We ran HSE06 ΔSCF on r2SCAN geometries on a Zn atom (neighbours O at 1.97, 2.09, 2.13 and 2.16 Å; H at 1.65 Å; nearest metal Zn at 3.03 Å; 1.65 Å from the defect) at an O vacancy holding one H (charge +1; as H on metal; the missing O was bonded to 2 Ga and 1 Zn; nearest metals Zn at 2.2 Å, Ga at 2.2 Å, Ga at 2.4 Å, Zn at 2.8 Å and Ga at 3.2 Å) in glassy InGaZnO4 (remark: not checked against measurements; a learned potential made the glass; without the cell's charged background, about 0.2 eV higher per unit of positive charge) and found that its XPS chemical shift ΔEb of the Zn 2p level relative to its mean in the defect-free film is -0.09 eV.